At the r2SCAN + T-matrix and Boltzmann transport level, Ca on Sn's site in rutile SnO2 [P42/mnm] (charge -2, no free-carrier scattering, averaged over directions) (remark: this method missed its lab check on dopants that give free carriers; the defect's scattering is probably a little low) shows a lattice contribution to the thermal conductivity at 300 K with 1 × 10¹⁷ defects per cm³ of 47.1 W m⁻¹ K⁻¹, a lattice thermal conductivity (LTC) with 1 × 10^18 defects/cm^3 at T = 300 K of 47.0 W m⁻¹ K⁻¹, a lattice heat conductivity for 1 × 10¹⁹ defects per cubic centimeter at 300 K of 45.7 W m⁻¹ K⁻¹, a 300 K lattice thermal conductivity at a defect density of 1E20 cm-3 of 37.7 W m⁻¹ K⁻¹ and a lattice thermal conductivity at 300 K for a defect concentration of 1 × 10²¹ cm⁻³ of 19.6 W m⁻¹ K⁻¹.

According to PBE0-D3(BJ)//ωB97X-D3(BJ), the gas-phase dissociation VO(OMe)3 → VO(OMe)2 + OCH3 (remark: not checked against measurements) has a BDE(0 K) of 3.45 eV.

At the PW6B95-D3(BJ)//ωB97X-D3(BJ) level, the gas-phase insertion Si(CH3)3(N(CH3)2) + SiH2 → CH3N(CH3)Si(CH3)2SiH2CH3 (remark: the same calculation in ωB97M-V missed its lab check on activation energies) shows a singlet TS enthalpy relative to isolated reactants (T = 298 K) of 6.9 kJ/mol.

At the r2SCAN+rVV10 level, substitutional Si on the Al site at the 180° domain wall lying in the (101̄0) plane of wurtzite AlN (zigzag IDB*, -2% biaxial strain perpendicular to c, q = +1, 92 Å² of wall per defect, moving wall constrained to stay flat) (remark: not checked against measurements) shows an energy barrier for moving the defect-free domain wall over the same wall area of 3.814 eV.

At the DFT (r2SCAN) level, Ag_Hf in m-hafnium oxide (net spin moment: 0 μB for charge -1, 1 μB for charge -2) (remark: the host also self-traps holes; such energies were too low in their lab check) shows a vertical emission energy for radiative capture of a hole by the defect in charge state -2 of 0.61 eV and a vertical photoionization energy for hole emission from charge state -1 of 2.65 eV.

At the rev-vdW-DF2 level, the band of the antisymmetric C-H stretch of CH3 bonded to Ga (4 modes per cell) at the reacting site after the step O-H* + GaMe3 → O-GaMe2* + CH4 on (101) surface of α-cristobalite SiO₂ with 4.9 Q³ silanols/nm² (simulation cell of 1.6 nm²) (remark: such values missed their lab check in r2SCAN+rVV10; the product may have lower forms) shows an intensity-weighted average harmonic wavenumber of 3034 cm⁻¹.

At the r2SCAN+rVV10 level, Nb- and N-doped o-ZrO₂ (Pca2₁), Nb on 3.12% of cation sites and N on 1.56% of anion sites (stress-free, single Zr₃₁NbO₆₃N special quasirandom structure, collective polarization reversal through the Pbcm intermediate with oxygen crossing the cation planes) (remark: this method missed its lab check; real films switch at far lower fields) shows a forward intrinsic coercive field (maximum-slope estimate from the switching path) of 13.7 MV/cm and a homogeneous-switching coercive field from the path's steepest slope, backward of 13.3 MV/cm.

According to rev-vdW-DF2, single In atom on freestanding 1H-TaS₂ monolayer with one S vacancy in the top S layer (at the saddle point for penetration through the sheet) has a vertical displacement from the sheet midplane, upward positive of -1.12 Å, an In Bader charge of 0.87 e, a Hirshfeld moment on In of 0.00 μ_B, a spin moment of the whole cell (N↑ − N↓) of 0 μ_B, a closest In–S distance of 2.36 Å and a closest In–Ta distance of 2.89 Å.

According to harmonic transition-state theory on rev-vdW-DF2, cyclo[C(CHCH₃)CCHCHCH](ads) → cyclo[C(CHCH₃)CCCHCH](ads) + H(ads) over Si-terminated NiSi₂ (111) (remark: this method missed its lab check on barriers) has a lg(k_fwd/s⁻¹) at 200 °C of -0.4, a lg(k_fwd/s⁻¹) at 300 °C of 2.0, a lg(k_fwd/s⁻¹) at 400 °C of 3.7 and a common logarithm of the rate constant of the back reaction in s⁻¹ per site, at 300 °C and unit coverages of 4.6.

According to HSE06 + Boltzmann transport with a constant mean free path, LaNiSi [I41md] (r2SCAN structure) (remark: the same calculation in r2SCAN missed its lab check) has a Hall carrier concentration nH at 295 K (from the magnitude of the mean RH) of 2.84 ×10²² cm⁻³ and a carrier Hall mobility normalised to a mean free path of 1 nm at 295 K of 1.08 cm²/(V s).

At the r2SCAN with semicore states level, an O atom (bonded to 1 In, 1 Ga and 2 Zn at 1.94 to 2.21 Å) in non-crystalline InGaZnO₄ (quenched, defect-free, sample ID 6) (remark: such values missed their lab check; a learned potential made the glass) shows a NQCC C_Q for ¹⁷O of -3.32 MHz.

At the CCSD(T)//PBE0-D3(BJ) level, the gas-phase reaction [Bi(OH)3]2 → 2 Bi(OH)3 (remark: not checked against measurements) shows a Δ_dissH(298 K) of 89.5 kJ/mol.

According to transition-state theory on optB88-vdW//r2SCAN+rVV10, the reaction Ru(tmm)(CO)3 → Ru(tmm)(CO)2* + CO (Ru(tmm)(CO)3 = tricarbonyl(trimethylenemethane)ruthenium) at a full inhibitor layer of bis(dimethylamino)dimethylsilane (bound by SiMe2(NMe2)2 + H* → SiC4H12N* + C2H7N; 2.3 per nm²) on hydroxylated monoclinic ZrO2(-111), with 4.5 bridging OH per nm² (1.33 nm² cell, gas at 10 Pa) (remark: not checked against measurements; from a constrained structure, not a true saddle; the reference layer relaxed to a lower form; with estimated vibrations) has a log10 of the rate constant from the adsorbed state in s⁻¹ at 250 °C of -43.3.

According to r2SCAN+rVV10//rev-vdW-DF2, cyclo[CH(O)CHCHCHCH] adsorbed on Ni(111) (remark: the same calculation in rev-vdW-DF2 missed its lab check) has an E_f [H₂O(g)/CH₄(g)/H₂(g) reference] of 5.68 eV.

At the r2SCAN+rVV10//rev-vdW-DF2 level, VBr2 [C2/m] (remark: not checked against measurements; open d shells are described poorly without a U) shows a harmonic formation free energy at 200 °C relative to solid V and gaseous Br₂ at 1 bar of -1.220 eV atom⁻¹, a harmonic formation free energy at 300 °C relative to solid V and gaseous Br₂ at 1 bar of -1.165 eV atom⁻¹ and a harmonic formation free energy at 400 °C relative to solid V and gaseous Br₂ at 1 bar of -1.112 eV atom⁻¹.

According to PBEsol (partly with r2SCAN force constants) + T-matrix and Boltzmann transport, H_C in 3C-silicon carbide [F4̄3m, #216] (q = +1, H relaxed off-site to a vacancy–interstitial-like geometry, no electron–phonon scattering, defect density 1e20 cm⁻³) (remark: the same calculation in r2SCAN missed its lab check on dopants that give free carriers; the defect's scattering is probably a little low; may not be converged in the phonon mesh; from a small supercell, whose images affect the defect strongly) has a phononic thermal conductivity kph at 200 K of 228 W m⁻¹ K⁻¹, a phononic thermal conductivity kph at 400 K of 138 W m⁻¹ K⁻¹ and a phononic thermal conductivity kph at 600 K of 102 W m⁻¹ K⁻¹.

At the harmonic transition-state theory on rev-vdW-DF2 level, the reaction Mo(N(CH3)2)* + H* → Mo* + HN(CH3)2* on Mo(110) (remark: this method missed its lab check on barriers; the saddle is only one stage's, and another may be higher; DFT didn't follow the whole path) shows a log10(kf/s⁻¹) at 200 °C, per site at unit coverages of 0.4, a log10(kf/s⁻¹) at 300 °C, per site at unit coverages of 2.8, a log10(kf/s⁻¹) at 400 °C, per site at unit coverages of 4.4 and a common logarithm of the rate constant of the back reaction in s⁻¹ per site, at 300 °C and unit coverages of 9.0.

At the ωB97M-V//ωB97X-D3(BJ) level, gas-phase TaCl₂(NH₂) fragmenting into TaCl(NH₂) and atomic chlorine (remark: not checked against measurements; a ground state's spin is unsure; spin-contaminated) shows a BDE(0 K) of 4.89 eV.

At the DFT (r2SCAN) level, H_i in a-In-Zn-O (In:Zn = 1:1) (Δμ = 0 relative to ½H₂, EF = CBM, sample 3 with 162 atoms) (remark: a learned potential made the glass; not checked against measurements; the trap may ionise in a larger cell; includes a lasting rearrangement of the glass) shows a minimum formation energy across sites in the -1 charge state (O–H configuration with two electrons trapped nearby) of 1.05 eV.

According to DFT (r2SCAN), a free-standing 0.72 nm thick (100) film of nickel monoaluminide [Pm3̄m, #221] (5 atomic planes, Al termination on each side, ordered N adsorption on the top surface at 6.1 atoms nm⁻², [011] transport at 300 K) (remark: not checked against measurements) has a ballistic Landauer conductance per unit width at μ − EF = -0.2 eV of 7.96 G₀/nm, a ballistic Landauer conductance per unit width at μ − EF = -0.1 eV of 7.26 G₀/nm, a ballistic Landauer conductance per unit width at μ − EF = +0.1 eV of 7.57 G₀/nm and a ballistic Landauer conductance per unit width at μ − EF = +0.2 eV of 7.74 G₀/nm.

According to optB88-vdW//rev-vdW-DF2, NH₃* on Ir(111) (remark: the same calculation in rev-vdW-DF2 missed its lab check on binding energies) has an adsorption Gibbs free energy ΔG_ads(T, p) at T = 200 °C and p = 10 Pa, harmonic approximation of -0.11 eV, an adsorption Gibbs free energy ΔG_ads(T, p) at T = 300 °C and p = 10 Pa, harmonic approximation of 0.11 eV and an adsorption Gibbs free energy ΔG_ads(T, p) at T = 400 °C and p = 10 Pa, harmonic approximation of 0.33 eV.

According to PBEsol ΔSCF on r2SCAN+rVV10 geometries, an O atom (bonded to 2 Si; one of 4 alike) of gaseous octamethylcyclotetrasiloxane (OMCTS) (single molecule in vacuum) has an O 1s CEBE (vs. vacuum, calibrated to one measured line) of 537.12 eV and a ΔBE(O 1s) vs. gas-phase H₂O (reference O bonded to 2 H) of -2.78 eV.

According to ωB97M-V//ωB97X-D3(BJ), gaseous MnBr2 (name: manganese dibromide) has an E(anion, optimized) − E(anion, neutral geometry) of -0.02 eV.

At the DFT (LDA) level, wurtzite ZnO with 16.7% Mg on the cation sublattice (film orientation (0001), +1% biaxial strain, single quasi-random Zn₄₀Mg₈O₄₈ supercell, mono-domain) (remark: not checked against measurements) shows a C11 of 214 GPa, a C12 of 128 GPa, a C13 of 115 GPa, a C33 of 201 GPa and a C44 of 42 GPa.

At the ωB97X-D3(BJ) level, gaseous CdMe⁺ (singlet, cation of: methylcadmium) shows a stockholder (Hirshfeld) charge on Cd of 0.88 e and a Hirshfeld charge of the methyl ligand of 0.12 e.

According to r2SCAN+rVV10, (Ga, W) co-doped anatase TiO₂ (2 Ga_Ti + 1 W_Ti in 16 f.u.) (lowest-energy config. found, stress = 0, SG P4̄m2) (remark: not checked against measurements) has an O contribution to the valence band maximum of 0.97 and a fraction of Ti character at the bottom of the conduction band of 0.98.

According to rev-vdW-DF2, HCHO* on Co(0001) has a change in zero-point energy upon adsorption of 0.04 eV, a net charge of the adsorbed species by Bader analysis of -0.63 e, a work function shift on adsorption at 1 adsorbate per 0.85 nm² of -0.32 eV and a maximum harmonic vibrational wavenumber of the adsorbate of 2968 cm⁻¹.

According to DLPNO-CCSD(T)/CBS//B3LYP-D4 plus ωB97M-V/SMD solvation, the aqueous reaction HF + Si(SiH3)3(OSiH3) → SiF(SiH3)2(OSiH3) + SiH4 (undissociated molecules at 1 mol/L in pure water, no explicit solvent) (remark: checked against only a few measurements; the continuum hydrates HF too weakly) has a ΔG of reaction (25 °C) of -124.7 kJ/mol.

At the hybrid DFT (HSE06) level, Cᵢ in anatase (titanium dioxide) (in the lowest-energy configuration along its migration path) (remark: not checked against measurements) shows a P_min (q = +4, EF at VBM), lowest principal value of the elastic dipole tensor Pij (P > 0 for expansion) of 17.2 eV, a middle eigenvalue of the elastic dipole tensor, charge state +4, EF at the valence band maximum (positive for lattice expansion) of 18.9 eV and a maximum principal elastic dipole, charge +4, EF − E_VBM = 0 (positive for expansion) of 20.6 eV.

At the r2SCAN+rVV10 level, the band of the symmetric C-H stretch of CH3 bonded to Ge (one mode per cell) at the reacting site after the step SiH3CH3(g) → SiH3* + CH3* (at neighbouring atoms of two dimers in one row (bare Ge and bare Ge)) on (001) face of silicon (2×1 structure, rest of the surface covered with H) (simulation cell of 2.4 nm²) (remark: not checked against measurements; this method's intensities are noisy on Si and Ge, and weak ones by twofold or more; the product may have lower forms) shows an out-of-plane IR intensity per cell of 2.1 km/mol.

At the ωB97X-D3(BJ) level, gaseous ZnMe(SiCl3)⁻ (doublet, anion of: methyl(trichlorosilyl)zinc) shows an E_ZPE of 1.081 eV.

At the PBE0-D3(BJ) level, gaseous AsH2(OEt) shows a μ of 1.27 D, an energy of the highest occupied molecular orbital of -7.83 eV, a computed HOMO-LUMO energy gap of 7.28 eV, a zero-point vibrational correction of 225.6 kJ/mol, a standard molar entropy S°_m(298 K) of 326 J/(mol K) and a harmonic frequency of the strongest IR band of 2116 cm⁻¹.